First-principles data

Ca5Zn4Ge, (110) film, about 10 Å thick (on the ordered crystal's own axes), with Li for the outermost Ca
functional: HSE
average DOS within approximately ±0.2 eV of the Fermi level: 0.359 states/eV per atom

Mo2CoNi2Si4 (P-3m1)
functional: HSE
average DOS within approximately ±0.2 eV of the Fermi level: 0.419 states/eV per atom

Ba2IrO3(010) surface (Immm), 4.0 Å film
functional: GGA-PBEsol
average DOS within approximately ±0.2 eV of the Fermi level: 0.501 states/eV per atom

Ta2Nb2CN3 (P-3m1), (11-20) surface, 4.6 Å film
functional: r²SCAN
average DOS within approximately ±0.2 eV of the Fermi level: 0.470 states/eV per atom

CrAl3, (0001) film, about 9 Å thick, with Zn for the outermost Al
functional: MS0
average DOS within approximately ±0.2 eV of the Fermi level: 0.363 states/eV per atom
spin polarization near EF: 14.13 %
maximum atom-resolved spin moment: 3.806 Bohr magnetons

V2MnRu3 (P4/mmm)
functional: GGA-PBEsol
remark: not the ground state
average DOS within approximately ±0.2 eV of the Fermi level: 0.802 states/eV per atom
spin polarization near EF: 22.23 %
VRH shear modulus G: 106.3 GPa
Young's modulus E in the Hill approximation: 278.3 GPa
C11: 377.7 GPa
C12: 206.8 GPa

Ti6CoCu(100) surface (I4/mmm), 6.3 Å film
functional: N12
average DOS within approximately ±0.2 eV of the Fermi level: 1.506 states/eV per atom

Mg3RhCu2In3, (10-10) thin film, about 13 Å thick (on the ordered crystal's own axes), with Ga for the outermost In
functional: GGA-PBEsol
remark: doubtful
average DOS within approximately ±0.2 eV of the Fermi level: 0.366 states/eV per atom

YRh2Zn2(100) surface (P4/mbm), 10.8 Å film
functional: LDA
average DOS within approximately ±0.2 eV of the Fermi level: 0.488 states/eV per atom

CoCu5Al (I4mm)
functional: LDA
average DOS within approximately ±0.2 eV of the Fermi level: 0.954 states/eV per atom
maximum atom-resolved spin moment: 0.000 Bohr magnetons

Pd2Cu3Ga8(010) surface (Cmmm), 6.1 Å film
functional: GGA-PBEsol
remark: doubtful
average DOS within approximately ±0.2 eV of the Fermi level: 0.531 states/eV per atom

Hf2MoRu (P4/mmm)
functional: r²SCAN
average DOS within approximately ±0.2 eV of the Fermi level: 0.754 states/eV per atom
average electron speed at the Fermi level: 5.509 10⁵ m/s

Ag2In (Cmcm)
functional: HSE
average DOS within approximately ±0.2 eV of the Fermi level: 0.238 states/eV per atom

Ti5Ta(10-10) surface (P-62m), 8.7 Å film
functional: r²SCAN
remark: doubtful: the cells may differ in a second way, such as a distortion that only some of them made, so their differences needn't come from the stated change
average DOS within approximately ±0.2 eV of the Fermi level: 1.560 states/eV per atom

Hf3Pd2NiGaAl2, (010) film, about 12 Å thick ({10-10} on the underlying hexagonal axes), with Au for the outermost Pd
functional: optB88-vdW
average DOS within approximately ±0.2 eV of the Fermi level: 0.567 states/eV per atom

TaW2Mo4 (I4mm)
functional: vdW-DF2
average DOS within approximately ±0.2 eV of the Fermi level: 0.416 states/eV per atom